Crystal & System & Functional & Remark & Result \\
\hline
bare TiN(100) & reaction C4H4N* + H2 → pyrrole + H* at a full inhibitor layer of pyrrole (bound by pyrrole → C4H4N* + ½ H2; 3.9 per nm²), 1.78 nm² cell & rev-vdW-DF2//r2SCAN+rVV10 & r2SCAN+rVV10 missed its lab check on layers' densities and losses & reaction energy (from the separated reactants to the adsorbed products) 0.25 eV; reaction energy (from the separated reactants to the separated products) 0.96 eV; desorption energy of the gaseous product 0.70 eV \\
($\bar{1}$11) facet of monoclinic HfO$_{2}$ bearing 2.3 terminal and 2.3 bridging hydroxyl (OH) groups per square nanometer & MoO2Cl2 adsorbed on a full inhibitor layer of (dimethylamino)trimethylsilane (bound by SiMe3(NMe2) + H* → SiC3H9* + C2H7N; 3.1 per nm²), less one molecule per cell,, 1.31 nm² supercell & transition-state theory on optB88-vdW//r2SCAN+rVV10 & not checked against measurements; the reference layer relaxed to a lower form; with estimated vibrations & Arrhenius activation energy of molecular desorption (400 °C) 1.64 eV; log10 of the rate constant of molecular desorption in s⁻¹ (250 °C) 1.3; log10 of the rate constant of molecular desorption in s⁻¹ (400 °C) 4.8; log10 of the rate constant of molecular desorption in s⁻¹ (550 °C) 7.0 \\
wurtzite-type CoO(0001) surface with a bridging OH coverage of 5.7 nm⁻² (model of the native oxide of Co) & reaction Mo(PhEt)2 → Mo(PhEt)* + PhEt (Mo(PhEt)2 = bis(ethylbenzene)molybdenum), 1.40 nm² supercell & optB88-vdW//r2SCAN+rVV10 & r2SCAN+rVV10 missed its lab check on barriers; a lower path may exist; this method nearly closes the oxide's gap & activation barrier (from the adsorbed state) 0.76 eV; transition-state energy (relative to the separated reactants) -0.47 eV \\
clean tungsten (110) surface & reaction MoCl5 → MoCl5* (between the inhibitors) at a full inhibitor layer of pinacolborane (bound by HBpin → BC6H12O2* + ½ H2; 2.7 per nm²), 1.48 nm² supercell, gas pressure 10 Pa & transition-state theory on optB88-vdW//r2SCAN+rVV10 & not checked against measurements; each molecule is taken to wait as the bound ion; from a constrained structure, not a true saddle; the adsorbed precursor is ionized, so this holds only at about one per cell; the inhibitors move aside, over an unknown barrier; the top may be a constrained point on the way into the layer; with estimated vibrations & log10 of the net rate per site in s⁻¹, ignoring competing reactions (250 °C) -0.9; log10 of the net rate per site in s⁻¹, ignoring competing reactions (400 °C) 2.0; log10 of the net rate per site in s⁻¹, ignoring competing reactions (550 °C) 2.8 \\
a-SiO$_{2}$ (4.1 OH/nm²) & reaction O-H* + TiI4 → O-TiI3* + HI at a full inhibitor layer of (dimethylamino)trimethylsilane (bound by SiMe3(NMe2) + H* → SiC3H9* + C2H7N; 2.8 per nm²), less one molecule per cell,, 1.45 nm² supercell, gas pressure 10 Pa & transition-state theory on r2SCAN+rVV10 & not checked against measurements; one patch of a glass that a learned potential made; the slab has a lower form; with estimated vibrations & log10 of the net rate per site in s⁻¹, ignoring competing reactions (250 °C) -3.6; log10 of the net rate per site in s⁻¹, ignoring competing reactions (400 °C) -3.0; log10 of the net rate per site in s⁻¹, ignoring competing reactions (550 °C) -2.5 \\
clean copper (111) surface & (cyclopentadienyl)tris(dimethylamido)hafnium adsorbed on a full inhibitor layer of thiophene (bound by thiophene → C4H3S* + ½ H2; 4.7 per nm²), less one molecule per cell,, 1.48 nm² supercell & rev-vdW-DF2//r2SCAN+rVV10 & not checked against measurements; the inhibitors move aside, over an unknown barrier & molecular adsorption energy (negative if bound) -0.61 eV \\
clean ruthenium (0001) surface & reaction Ru(EtCp)2 → C14H17Ru* + H* (by C-H scission; Ru(EtCp)2 = bis(ethylcyclopentadienyl)ruthenium) at a full inhibitor layer of benzoic acid (bound by PhCOOH → C7H5O2* + ½ H2; 1.9 per nm²), 1.57 nm² supercell, gas pressure 10 Pa & transition-state theory on r2SCAN+rVV10 & not checked against measurements; the inhibitors move aside, over an unknown barrier; with estimated vibrations & Arrhenius activation energy of the reaction from the adsorbed state (250 °C) 1.32 eV; log10 of the prefactor of the reaction from the adsorbed state in s⁻¹ (250 °C) 12.8; log10 of the rate constant of the reaction from the adsorbed state in s⁻¹ (250 °C) 0.2; log10 of the reverse rate constant in s⁻¹ (250 °C) 11.9; log10 of the reaction probability per collision (250 °C) -10.0 \\
amorphous WO3 with 4.1 OH per nm² (a model of tungsten's native oxide), carrying the product of O-H* + Ru(dmpd)2 → O-Ru(dmpd)* + Hdmpd & reaction Ru(dmpd)* + H2 → RuH* + Hdmpd, 1.46 nm² supercell & r2SCAN+rVV10 & a structure isn't fully relaxed; one patch of a glass that a learned potential made; the precursor's own reaction is doubtful & length of the new Ru-H bond in the product 1.55 Å \\